First-principles data

* gas-phase reaction CoCl2(PMe3) → CoCl2 + PMe3: PBE0-D3(BJ) (remark: a ground state's spin is unsure) reactant Co-P distance to the leaving group 2.354 Å, summed Wiberg-Mayer bond order to the departing ligand 0.45, relaxed stretching force constant of the bond being broken 102 N/m, sum of Bader atomic charges over the leaving ligand in the reactant 0.27 e, vertical electronic dissociation energy (unrelaxed fragments) 173 kJ/mol
* gas-phase reaction Co(CO)2(NO)(PEt3) → Co(CO)2(NO) + PEt3: PBE0-D3(BJ) reactant Co-P distance to the leaving group 2.190 Å, summed Wiberg-Mayer bond order to the departing ligand 0.39, relaxed stretching force constant of the bond being broken 141 N/m, sum of Bader atomic charges over the leaving ligand in the reactant 0.29 e, vertical electronic dissociation energy (unrelaxed fragments) 212 kJ/mol
* gas-phase reaction Co(CO)2(NO)(PMe3) → Co(CO)2(NO) + PMe3: PBE0-D3(BJ) reactant Co-P distance to the leaving group 2.184 Å, summed Wiberg-Mayer bond order to the departing ligand 0.38, relaxed stretching force constant of the bond being broken 143 N/m, sum of Bader atomic charges over the leaving ligand in the reactant 0.28 e, vertical electronic dissociation energy (unrelaxed fragments) 200 kJ/mol